Calculated properties

Fe3Pt5 (Pm) / AM05 / D(E) averaged from about 0.2 eV below to about 0.2 eV above EF 0.925 states/eV per atom / spin polarization ratio near the Fermi energy -26.29 % / largest atomic spin magnetic moment 2.926 μ_B
TaMo2 (I4/mmm), on the lattice of WMo2 / AM05 / D(E) averaged from about 0.2 eV below to about 0.2 eV above EF 0.411 states/eV per atom
Hf1 Ir3 (Pm-3m, cubic) / DFT-LDA / D(E) averaged from about 0.2 eV below to about 0.2 eV above EF 0.725 states/eV per atom / average electron speed at the Fermi level 4.873 10⁵ m/s
Al1 Au1 S1 Se1 (R3m, rhombohedral) / PBE+D3(BJ) / D(E) averaged from about 0.2 eV below to about 0.2 eV above EF 0.129 states/eV per atom